Computed values

monoclinic hafnium oxide, defect pair of a barium-on-hafnium substitution and a nitrogen-on-oxygen substitution, charge +2, spin 1/2, on the O site with 3 Hf at a mean 2.08 Å, about C1 symmetry, nucleus: O with 3 Hf at 2.10 to 2.16 Å, 2.65 Å from the atom with the most spin | PBEsol on HSE06 geometries | ¹⁷O isotropic hyperfine coupling constant -2.29 MHz | electron–nuclear dipolar coupling constant T for ¹⁷O (A∥ = A_iso + 2T) -3.14 MHz | ¹⁷O quadrupolar coupling constant C_Q 0.96 MHz | ∫(ρ↑ − ρ↓) dV over the atom's Voronoi cell 0.020 electrons
hexagonal germanium dioxide, yttrium-on-germanium substitution, charge +2, spin 3/2, about C1 symmetry, nucleus: O with 1 Ge at 1.71 Å and 1 Y at 1.98 Å, 2.96 Å from the atom with the most spin | PBEsol on HSE06 geometries (remark: a lower, rearranged state exists; a state with opposed spins is lower; the ground state is unsure) | ¹⁷O isotropic hyperfine coupling constant -2.62 MHz | electron–nuclear dipolar coupling constant T for ¹⁷O (A∥ = A_iso + 2T) -6.94 MHz | ¹⁷O quadrupolar coupling constant C_Q -3.98 MHz | ∫(ρ↑ − ρ↓) dV over the atom's Voronoi cell 0.159 electrons
alpha-Al2O3 in R-3c, Ca on Al's site next to Zr on Al's site, charge +2, spin 1, about C1 symmetry, nucleus: O with 3 Al at 1.87 to 1.94 Å, 1 O at 2.13 Å and 1 Ca at 2.14 Å, 2.13 Å from the atom with the most spin | r²SCAN on HSE06 geometries (remark: in a test radical the isotropic part was over 25% off the all-electron value) | ¹⁷O isotropic hyperfine coupling constant -41.3 MHz | electron–nuclear dipolar coupling constant T for ¹⁷O (A∥ = A_iso + 2T) -34.5 MHz
monoclinic ZrO2 in P21/c, Ge on Zr's site next to a vacancy of O, charge +1, spin 1/2, on the O site with 3 Zr at a mean 2.09 Å, about C1 symmetry, nucleus: O with 3 Zr at 2.10 to 2.20 Å, 2.45 Å from the atom with the most spin | HSE06 hybrid DFT (remark: this charge is never the stable one) | ¹⁷O isotropic hyperfine coupling constant -23.5 MHz | electron–nuclear dipolar coupling constant T for ¹⁷O (A∥ = A_iso + 2T) -6.33 MHz | ∫(ρ↑ − ρ↓) dV over the atom's Voronoi cell 0.046 electrons | integrated s spin density inside the atomic PAW sphere 0.003 electrons | p-projected spin magnetization within the atom's PAW sphere 0.030 electrons
magnesium oxide (MgO), osmium-on-magnesium substitution, charge +1, spin 1/2, about D4h symmetry, nucleus: O with 6 Mg at 2.07 to 2.11 Å, 4.69 Å from the atom with the most spin, mean of 8 alike | PBEsol on HSE06 geometries | ¹⁷O isotropic hyperfine coupling constant -0.69 MHz | electron–nuclear dipolar coupling constant T for ¹⁷O (A∥ = A_iso + 2T) -0.35 MHz | ¹⁷O quadrupolar coupling constant C_Q -0.14 MHz | ∫(ρ↑ − ρ↓) dV over the atom's Voronoi cell 0.002 electrons
beta-Ga2O3 in C2/m, Sn on Ga's site next to Zn on Ga's site, charge +1, spin 1/2, on the Ga site with 4 O at a mean 1.84 Å and the Ga site with 6 O at a mean 2.00 Å, about Cs symmetry, nucleus: O with 1 Zn at 2.02 Å and 2 Ga at 2.05 Å, with the most spin | r²SCAN on HSE06 geometries (remark: in a test radical the isotropic part was over 25% off the all-electron value) | ¹⁷O isotropic hyperfine coupling constant -93.3 MHz | electron–nuclear dipolar coupling constant T for ¹⁷O (A∥ = A_iso + 2T) -112 MHz
low quartz (silica), defect pair of a boron-on-silicon substitution and a sulfur-on-oxygen substitution, charge +2, spin 1/2, about C1 symmetry, nucleus: O with 2 Si at 1.62 Å, 2.83 Å from the atom with the most spin | r²SCAN on HSE06 geometries (remark: in a test radical the isotropic part was over 25% off the all-electron value) | ¹⁷O isotropic hyperfine coupling constant -17.4 MHz | electron–nuclear dipolar coupling constant T for ¹⁷O (A∥ = A_iso + 2T) -5.59 MHz
HfZrO4 in Pc, Al on Hf's site next to Ti on Hf's site, polar orthorhombic phase, Hf and Zr in alternate (001) planes, charge -2, spin 1/2, about C1 symmetry, nucleus: O with 1 Ti at 2.07 Å, 1 Zr at 2.10 Å and 1 Hf at 2.13 Å, 2.07 Å from the atom with the most spin | HSE06 hybrid DFT | ¹⁷O isotropic hyperfine coupling constant 4.03 MHz | electron–nuclear dipolar coupling constant T for ¹⁷O (A∥ = A_iso + 2T) -2.12 MHz | ¹⁷O quadrupolar coupling constant C_Q 1.86 MHz | quadrupolar asymmetry parameter η_Q 0.25 | ∫(ρ↑ − ρ↓) dV over the atom's Voronoi cell 0.017 electrons | integrated s spin density inside the atomic PAW sphere -0.001 electrons